First-principles data

AgBr4Sc (P2/m, #10), -2.4% [001] uniaxial strain / PBE+D3(BJ) / atomic volume: 27.8 Å3/atom
In2SSe (P-6m2, #187), external pressure of 1.5 GPa / PBE+D3(BJ) / relative change in volume ΔV/V0: -4.487 %
O4SiTi (P2, #3) / DFT-r2SCAN (remark: doubtful) / electron band mass: 6.26 m_e
MoSeTe (P63mc, #186), external pressure of 2 GPa / MS2 / electron band mass: 0.49 m_e
Ag4Cd2MgSn (R-3m, #166), -1% [0001] uniaxial strain / DFT-PBE / N(E) within ~0.2 eV of EF: 0.269 states/eV per atom / elastic strain energy: 0.703 meV atom⁻¹ / stress along the uniaxial loading direction (positive for tension): -0.814 GPa
MgZnSSe (P3m1), on the lattice of CdZnSSe / DFT (LDA) / electron band mass: 0.15 m_e
MgAgZnSi (F-43m) / SevenNet-l3i5 (machine-learned potential) / atomic volume: 16.9 Å3/atom
WMo3S8, sheet, +1.5% uniaxial strain along a shortest lattice vector / DFT-r2SCAN / unit-cell parameter a: 3.231 angstrom / b: 10.99 angstrom / average nearest-neighbor distance ⟨dNN⟩: 2.402 angstrom / distance between the outermost atomic planes: 3.100 angstrom / minimum distance from W to its nearest neighbors: 2.397 angstrom / maximum distance from W to its first-shell neighbors: 2.417 angstrom